Computed values

intermetallic Mn3Ni (space group Pm-3n)
functional: MEAM (force field)
remark: without LO-TO splitting
ω_max(Γ): 298 cm⁻¹

strontium indium germanide SrIn4Ge3 (space group P4/mmm)
functional: DFT-LDA
mean density of states in a window of roughly ±0.2 eV centred on E_F: 0.464 states/eV per atom